Calculations on Rb4CuAgP2 in Cm with r2SCAN yield a CBM effective mass of 0.44 m_0.
Calculations on C14H18Au2Cl4N2 in C2/m, #12 with rVV10 (remark: doubtful) yield a CBM effective mass of 1.26 m_0.